First-principles data

Within GGA-PBEsol, Ni<sub>3</sub>Al<sub>2</sub>Si in P-3m1, No. 164 is found to have an energy of formation of -0.63 eV per atom.